crystal  case  functional  remark  shortest bond length between an Hf atom of the adsorbate and an N atom of the surface [angstrom]  shortest donor-H-to-acceptor distance in N-H···O hydrogen bonds from the surface [angstrom]  largest adsorption-induced change in Hf-O bond length [angstrom]
Hf(OiPr)4 adsorbed on TiN(111), with a full layer of NH in the places of the next N  0.68 intact molecules per nm²  r²SCAN+rVV10  an idealized termination  2.36  1.76  0.136